| Formula | Symmetry | System | Functional | Result |
|---|---|---|---|---|
| Mo$_3$Ir | Pm$\bar{3}$n | point defect Pd$_{Ir}$, sublattice concentration 1/8 | HSE06 | substitution energy 0.87 eV |
| Co$_2$MoSi$_3$ | R3m | (11$\bar{2}$0) surface plane, 5.7 Å slab | HSEsol | ionization potential 4.82 eV |
| Ti$_2$Nb$_8$Ge$_3$Si$_3$ | P1 | point defect Ge$_{Nb}^{×}$ (site 2 of 4), 32-atom cell, μ$_i$ = μ$_i$(pure element) | r2SCAN | formation energy 2.12 eV |
| Mo$_2$S$_3$Te | C2/m | point defect Mo$_{Te}^{×}$, cell size N$_{atoms}$ = 24 | HSE06 | computed widest gap near the Fermi level 0.705 eV; computed gap between filled and empty levels 0.705 eV; net spin moment of the cell 2 μB; largest spin moment on one atom 2.208 μB |
| Ca$_2$Pd$_3$ | Cmce | - | PET-OMat-S (machine-learned potential) | formation energy -0.67 eV/atom |
| Cs$_3$MnI$_5$ | I4/mcm | - | HLE17 | largest spin moment on one atom 4.502 μB |
| Ti$_6$CoS$_2$ | P$\bar{6}$2m | - | MACE-MPA-0 (machine-learned potential) | shear modulus (Hill average) 57.06 GPa; Young's modulus (Hill average) 150.8 GPa; elastic constant C11 207.7 GPa; elastic constant C12 112.5 GPa; elastic constant C13 106.3 GPa; elastic constant C33 203.8 GPa |
| Sn$_4$SbP$_2$ | R$\bar{3}$m | (10$\bar{1}$1) surface plane, 3.5 Å slab | optB88-vdW | computed band gap 0.00 eV |